Calculated properties

[HISS] an O vacancy near the interface of amorphous Al2O3 on bixbyite In2O3(001), 1.1 Å into the amorphous Al2O3 from interface 2, total charge +1, reaction: H in the O vacancy → the vacancy + H on a nearby anion (remark: one path at one site in one model; an end point may not be fully relaxed; the path dips below its start; the products have a lower arrangement; not checked against measurements): energy of reaction (final minus initial state) = 1.00 eV
[r²SCAN+rVV10] polar orthorhombic (Pca21) HfO2 with Ca on 3.12% of the cation sites and compensating vacancies on 1.56% of the O sites, (111) film at 0% biaxial strain, one quasi-random Hf31CaO63 cell: effective coordination number of Ca = 5.9, mean bond length of calcium atoms = 2.293 angstrom, effective coordination number of Hf = 6.7, mean bond length of hafnium atoms = 2.128 angstrom, effective coordination number of O = 3.4, mean bond length of oxygen atoms = 2.130 angstrom
[transition-state theory on ωB97M-V//r²SCAN+rVV10] amorphous SiO₂ with 4.1 OH/nm², diethylzinc adsorbed on a full inhibitor layer of (dimethylamino)trimethylsilane (bound by SiMe3(NMe2) + H* → SiC3H9* + C2H7N; 2.8 per nm²), 1.45 nm² surface unit cell, gas-phase pressure of 10 Pa (remark: not checked against measurements; one patch of a glass that a learned potential made; the slab has a lower form; with estimated vibrations): log10 θ_mol,eq (fractional, non-reactive) at 250 °C = -7.7
[ωB97M-V//ωB97X-D3(BJ)] gaseous RuI2(CO)2, name: dicarbonyldiiodoruthenium: I 5p contribution to the hole orbital after ionisation without geometry relaxation = 76 %, Ru 4d contribution to the hole orbital after ionisation without geometry relaxation = 22 %, root-mean-square radius of the orbital emptied on vertical ionisation = 2.6 angstrom
[r²SCAN] V_O in an a-SiO₂ stack with Ru(0001) electrodes on both sides and 1.1 excess O/nm², in a-SiO₂, 3.8 Å from the outermost atomic plane of the electrode at interface 1, coordinated by 2 Si, 10.5×10¹³ cm⁻² (remark: one site in one model; not checked against measurements): formation energy with EF at the electrode Fermi level, relative to O₂ molecules = 5.67 eV, ΔE_scav for O from this site to an interstitial position in the bulk-like part of the electrode (< 0 favourable) = 6.62 eV, energy cost of taking O from this site to the nearer interface (negative = energy gain) = 2.47 eV
[one-shot HSE06 on r²SCAN+rVV10 orbitals and geometries] isolated slab with 8 metal-atom layers built from bulk P21/c ZrO₂ in the (011) orientation, 38 Å² surface cell, 1 HCl added to each of the top and bottom faces (remark: not checked against measurements; sensitive to the arrangement of H): change in ionization potential relative to the bare film (from the bulk VBM, averaged over both surfaces) = 1.71 eV
[RPBE on rescaled r²SCAN geometries] WSi2 in I4/mmm, free-standing 1.19 nm thick (101) film, 12 atomic layers, both faces Si-terminated and cut 0.99 Å above the next W layer (remark: not checked against measurements): energy per atom relative to the bulk crystal at 0 K = 0.283 eV per atom, (E − E_bulk)/A at 0 K (A the nominal surface area) = 1.97 J/m²
[transition-state theory on optB88-vdW//r²SCAN+rVV10] clean (111) facet of Cu, reaction [C6H13S]* + Hf(NMe2)4 → NMe2* + [C6H13S]Hf(NMe2)3 (Hf(NMe2)4 = tetrakis(dimethylamido)hafnium) at a full inhibitor layer of hexanethiol (bound by HexSH → C6H13S* + ½ H2; 6.1 per nm²), less one molecule per cell,, 1.48 nm² surface unit cell, gas-phase pressure of 10 Pa (remark: not checked against measurements; from a constrained structure, not a true saddle; with estimated vibrations): log10 of the rate constant from the adsorbed state in s⁻¹ at 250 °C = -47.1
[HSE06] beta-silicon nitride in P6₃/m, No. 176, interstitial N, charge 0, spin 1/2, about Cs symmetry, nucleus: N with 3 Si at 1.71 to 1.74 Å, 3.7 Å from the atom with the most spin, mean of 2 alike: smallest-magnitude principal value of the ¹⁴N hyperfine tensor = 3.93 MHz, ¹⁴N A-tensor eigenvalue of intermediate magnitude = 3.99 MHz, ¹⁴N hyperfine A-tensor eigenvalue with the largest absolute value = 7.71 MHz, core spin-polarisation contribution to the ¹⁴N Fermi contact term = -1.03 MHz
[r²SCAN+rVV10] vanadium on S's site in free-standing monolayer 2H-MoS2 (remark: such values missed their lab check): (+/0) defect level above the top of the valence band = 0.31 eV, (+/0) defect level below the bottom of the conduction band = 1.46 eV, Fermi-level position of the +1/0 charge-state transition, with the vacuum level as zero = -5.85 eV, (0/-) defect level above the top of the valence band = 1.64 eV, (0/-) defect level below the bottom of the conduction band = 0.13 eV, Fermi-level position of the 0/-1 charge-state transition, with the vacuum level as zero = -4.52 eV
[RPBE ΔSCF on r²SCAN+rVV10 geometries] Ru(0001) surface with a monolayer of hydrogen adsorbed at fcc hollow sites, surface Ru atom (bonded to 2 H and 9 Ru, and to C of the adsorbate; 0.2 Å above the adsorbate-free surface's top heavy atom) beside reacted hexafluorobutadiene (turned into C4HF6 (with H from the slab, on Ru)), coverage 0.99 × 10¹⁴ cm⁻² (remark: its lab check passed, but had no case like this; other products may be lower): Ru 3d5/2 binding energy (referenced to the Fermi level, calibrated to one measured line) = 279.88 eV, Ru 3d5/2 binding energy shift relative to the substrate peak = -0.12 eV
[rev-vdW-DF2] the reaction Rh(CH2CHCHCH2)Cp(g) + 47/2 O3(g) → Rh(s) + 9 CO2(g) + 47/2 O2(g) + 11/2 H2O(g) (remark: this method missed its lab check, putting depositions too far uphill): reaction energy (electronic) = -80.89 eV, reaction free energy ΔG(T = 200 °C, pi = 1 bar for each gas) = -89.71 eV, reaction free energy ΔG(T = 300 °C, pi = 1 bar for each gas) = -91.66 eV, reaction free energy ΔG(T = 400 °C, pi = 1 bar for each gas) = -93.55 eV
[ωB97M-V//ωB97X-D3(BJ)] electron-impact cracking of TiO(OH)₂ gas to TiO(OH)⁺ + OH + 2e⁻ (remark: not checked against measurements): minimum energy thermochemically required for the reaction at 0 K = 12.38 eV
[GGA-PBEsol] Bi_5/α-Al₂O₃(0001) (clean surface), non-reacted adsorption configuration (remark: the same calculation in r2SCAN+rVV10 missed its lab check; the flat form isn't level): energy of the heaped or upright form less the flat-lying form = -0.24 eV
[rev-vdW-DF2] SiF(CH₃)₂* on Pt(111) (remark: this method missed its lab check): formation energy w.r.t. CH₄(g) + SiH₄(g) + HF(g) + H₂(g) = -2.37 eV
[LAK on r²SCAN geometries] amorphous InGaZnO_x (In/Ga/Zn molar ratio 2/3/1), O atom (bonded to 2 In, 1 Ga and 1 Zn; 2.75 Å from the defect) at interstitial H (charge -1; as H on metal; nearest metals Ga at 1.6 Å, In at 2.2 Å, Ga at 3.0 Å, Zn at 3.0 Å and Ga at 3.3 Å) (remark: such values missed their lab check; a learned potential made the glass; usually not the lowest form at this charge; includes a lasting rearrangement of the glass; the sign means little, as η is near 1): ¹⁷O QCC (C_Q) = -2.28 MHz